Simulation summary

Crystal; Space group; System; Theory; Remark; Electron-phonon mass enhancement parameter λ; Electron mean free path at 300 K [nm]; lab value
fluorite-type LaH2; Fm-3m; -; r2SCAN; -; 0.260; 8.128; -
ZrAuZn2; Fm-3m; using the TiAuZn2 cell parameters; PBEsol; -; 0.605; 4.934; -
BaCdSn; Imm2; -; PBEsol; doubtful; 0.175; 12.49; -
β-Sn; I41/amd; +1.5% uniaxial strain along [110]; r2SCAN; -; 0.803; 8.388; unstrained Sn (I41/amd): electron–phonon coupling constant 0.72 (tunnelling)